| Formula | Space group | System | Method | (001) out-of-plane strain [%] |
|---|---|---|---|---|
| Fe5Ga2Si | I4/mmm | biaxial ε_∥ = +1.5%, (001) plane | PBEsol | -1.471 |
| InN | P42/mnm | -0.5% biaxial strain in the (001) plane | HSE06 | 0.417 |
| hafnium(IV) silicate | I4_1/amd | biaxial ε_∥ = -0.5%, (001) plane | HSE06 | 0.314 |
| BeCN2 | I-42d | biaxial ε_∥ = +0.75%, (001) plane | HSE06 | -0.389 |